Calculated properties

At the MACE-MPA-0+D3(BJ) (machine-learned potential) level, Be4HgSe2Te3 [#160] shows a heat of formation of -0.3 eV per atom. At the HSE06+D3 level, C10H10O4Te2 [P-1] (at 1 GPa) shows a calculated bandgap energy of 3.3 eV. At the MACE-MPA-0 (machine-learned potential) level, AgNi2AlTe4 [I-42m] shows a min. optical phonon freq. at Γ (imag. as negative) of 52.79 cm⁻¹. According to r2SCAN, Zn2CsI5 [#5] has a mean atomic volume of 43 A^3/atom. According to vdW-DF-cx, C7Br9N [Fdd2] (remark: doubtful) has an electron effective mass of 3.65 m₀. At the MACE-MPA-0 (machine-learned potential) level, NiPdRb2H6 [#164] (fixed K2PdNiH6 cell) shows a C44 of 9.06 GPa, a VRH Poisson's ratio of 0.331, an isotropic aggregate VP of 3.930 km s⁻¹, a shear sound speed (polycrystalline) of 1.976 km s⁻¹ and a Debye temperature from elastic constants of 277.1 K. According to HSE06, BaKP [#216] (under biaxial strain of -2.4% in the (110) plane) (remark: doubtful) has a hole eff. mass (directional harmonic avg.) of 1.211 m₀. At the HSE06 level, MgGeZnSe3 [#156] (P = 0.5 GPa) shows a calculated bandgap energy of 0.5 eV. According to PBEsol+SOC, MgScIr4 [F-43m] (on the lattice of MgYIr4) has a DOS near EF (about ±0.2 eV) of 0.954 states/eV per atom. At the PET-OMat-S (machine-learned potential) level, SnPt7 [#225] (remark: without LO-TO splitting) shows a top zone-centre optical mode of 180 cm⁻¹. According to rev-vdW-DF2, orpiment (arsenic trisulfide) (under biaxial strain of -1% in the (010) plane) has a hole eff. mass (directional harmonic avg.) of 0.713 m₀, an energy relative to the unstrained structure of 1.331 meV/atom and a half-trace of the in-plane stress tensor (compression negative) of -0.906 GPa. According to PBE+U, Cr3NaO6 [#9] has a unit cell dimension a of 8.896 Å, a length of lattice vector b of 5.058 Å, a lattice parameter c of 11.99 Å and a conventional unit cell angle β of 105.5 deg.